* Mg11Ni24VO36 (space group Cmmm): r²SCAN+U shear modulus 116 GPa, Young's modulus 290 GPa
* Mg5CdSn6As12 (space group I-4): r²SCAN shear modulus 25 GPa, Young's modulus 65 GPa
* Ti7N9 (space group P4/mmm): r²SCAN shear modulus 125 GPa, Young's modulus 318 GPa
* RbKBiNbO6 (space group Pc): r²SCAN shear modulus 73 GPa, Young's modulus 178 GPa